1. Bi2MnS2Te2, two-dimensional (2D) nanosheet: PW91 largest spin moment on one atom 4.548 μB